| Formula | Space group | Case | Functional | Remark | Result |
|---|---|---|---|---|---|
| m-ZrO2 | - | Tc incorporated on the Zr sublattice, charge +1, spin 1, about C1 symmetry, nucleus: O with 1 Tc at 2.13 Å, 3 Zr at 2.20 to 2.31 Å and 1 O at 2.42 Å, 2.13 Å from the atom with the most spin | r²SCAN on HSE06 geometries | in a test radical the isotropic part was over 25% off the all-electron value | a_iso(¹⁷O) 0.17 MHz; uniaxial hyperfine constant b of the oxygen-17 nucleus (A∥ = a + 2b) 3.05 MHz |
| HfSiO4 | I41/amd | P on Si's site next to a vacancy of Si, charge 0, spin 1/2, about C1 symmetry, nucleus: O with 1 O at 1.31 Å and 2 Hf at 2.18 to 2.29 Å, 1.31 Å from the atom with the most spin | DD-PBE0 on HSE06 geometries | - | a_iso(¹⁷O) -27.4 MHz; uniaxial hyperfine constant b of the oxygen-17 nucleus (A∥ = a + 2b) -47.7 MHz; ¹⁷O quadrupole coupling constant -14.0 MHz; N↑ − N↓ in the atom's Voronoi cell 0.260 electrons |